Q: What does DD-r²SCAN give for the hafnium–phosphorus complex (HfSi–PSi) in β-N4Si3 (P6_3/m) (lowest formation energy configuration for each q) (remark: not checked against measurements)?
A: The ΔV_rel (q = -1, EF = EV) is 12.6 Å³, the relaxation volume (charge state -1, electron reservoir at the CBM) is 10.4 Å³, the dE_f/dε_∥ ((001) biaxial strain, tension positive, charge state -1, EF = E_VBM) is -379 meV/%, the strain derivative of the defect formation energy for uniaxial stress along [100] (tensile strain positive), charge state -1, EF at the VBM, minimum over defect orientations is -374 meV/% and the max ∂E_form/∂ε for [100] uniaxial stress, tension positive, maximum taken over orientations, charge state q = -1, εF = VBM is 27 meV/%.

Q: What does DFT-r2SCAN give for the aluminum–fluorine complex (AlSi–FC) in 4H-CSi (lowest formation energy configuration for each q) (remark: not checked against measurements)?
A: The relaxation volume of the defect with charge 0 is 7.3 Å³, the biaxial strain coefficient of the formation energy, (001) plane, tensile strain positive, charge state q = 0 is -82 meV/%, the strain derivative of the defect formation energy for uniaxial stress along [100] (tensile strain positive), charge state 0, minimum over defect orientations is -77 meV/% and the strain derivative of the defect formation energy for uniaxial stress along [100] (tensile strain positive), charge state 0, maximum over defect orientations is 56 meV/%.

Q: What does RPBE give for the niobium–vacancy complex (NbAu–VAu) in fcc Au (lowest-energy state along the hop path) (remark: the same calculation in PBEsol missed its lab check)?
A: The defect relaxation volume is -7.5 Å³.

Task: estimate the DFT-PBEsol result for the hafnium–vacancy complex (HfSn–VSn) in rutile O2Sn (lowest-energy state along the hop path) (remark: depends on the cell's size; not checked against measurements).
Answer: ΔV_rel (q = -4, EF = EV) 13.2 Å³ and relaxation volume (charge state -4, electron reservoir at the CBM) -21.1 Å³

Task: estimate the DFT-HSE06 result for the phosphorus–silicon complex (PSi–SiHf) in hafnon (HfO4Si) (lowest formation energy configuration for each q) (remark: not checked against measurements).
Answer: ΔV_rel (q = -1, EF = EV) 7.6 Å³, relaxation volume (charge state -1, electron reservoir at the CBM) 3.6 Å³, dE_f/dε_∥ ((001) biaxial strain, tension positive, charge state -1, EF = E_VBM) -166 meV/%, strain derivative of the defect formation energy for uniaxial stress along [100] (tensile strain positive), charge state -1, EF at the VBM, minimum over defect orientations -83 meV/% and max ∂E_form/∂ε for [100] uniaxial stress, tension positive, maximum taken over orientations, charge state q = -1, εF = VBM -75 meV/%

Q: What does DD-r²SCAN give for the vacancy–vacancy complex (VZn–VZn) in sphalerite TeZn (lowest formation energy configuration for each q) (remark: the pair may not be bound; not checked against measurements)?
A: The ΔV_rel (q = -3, EF = EV) is -27.6 Å³, the relaxation volume (charge state -3, electron reservoir at the CBM) is -78.3 Å³, the lower bound over defect orientations of the formation energy change per unit tensile biaxial strain in the (001) plane, charge -3, Fermi level at VBM is 71 meV/%, the largest (most positive) strain derivative of the formation energy among defect orientations, (001) biaxial tension, charge state -3, Fermi level at the valence band maximum is 98 meV/%, the strain derivative of the defect formation energy for uniaxial stress along [110] (tensile strain positive), charge state -3, EF at the VBM, minimum over defect orientations is 26 meV/% and the max ∂E_form/∂ε for [110] uniaxial stress, tension positive, maximum taken over orientations, charge state q = -3, εF = VBM is 71 meV/%.

Task: estimate the DFT-HSE06 result for Li on Ga's site next to S on N's site in wurtzite GaN (P63mc) (in its lowest form at each charge) (remark: not checked against measurements).
Answer: relaxation volume of the defect with charge 0 11.9 Å³, biaxial strain coefficient of the formation energy, (001) plane, tensile strain positive, charge state q = 0 -259 meV/%, strain derivative of the defect formation energy for uniaxial stress along [100] (tensile strain positive), charge state 0, minimum over defect orientations -100 meV/% and strain derivative of the defect formation energy for uniaxial stress along [100] (tensile strain positive), charge state 0, maximum over defect orientations -82 meV/%

Q: What does DFT-r2SCAN give for the magnesium–sulfur complex (MgHf–SO) in monoclinic HfO2 (P2_1/c) (lowest formation energy configuration for each q) (remark: not checked against measurements)?
A: The ΔV_rel (q = +2, EF = EV) is 6.9 Å³, the relaxation volume (charge state +2, electron reservoir at the CBM) is 8.6 Å³, the dE_f/dε_∥ ((001) biaxial strain, tension positive, charge state +2, EF = E_VBM) is -148 meV/% and the formation energy change per unit tensile strain under [100] uniaxial stress, q = +2, EF at the valence band maximum is -14 meV/%.